DFT results

formula; symmetry; system; method; result
C40 NbSi2; #180; Zn in dilute solid solution; DFT-r2SCAN; "heat of solution of Zn 0.53 eV; heat of solution of Zn at saturation 0.53 eV; change of volume by one atom of Zn 2.6 Å³"
rhombohedral Sb2TeS2; #166; -; DFT-HSE06; calculated band gap 1.14 eV